Simulation summary

NiWAs2 (P63/mmc), on the lattice of NiWP2
functional: DFT (r2SCAN)
elastic constant C33: 480.1 GPa
elastic constant C44: 215.4 GPa
Poisson's ratio (Hill average): 0.311
longitudinal speed of sound in a polycrystal: 6.300 km/s
transverse speed of sound in a polycrystal: 3.300 km/s
elastic Debye temperature: 462.3 K

Mg2Al6N (Fm-3m)
functional: PET-MAD-S 1.6 (machine-learned potential)
remark: doubtful: the cell is unstable against strain in DFT
bulk modulus: 65 GPa